DFT results

Task: estimate the PET-OMAD-S (machine-learned potential) result for In2BP3 (space group I-4m2).
Answer: volume 20.0 Å^3/atom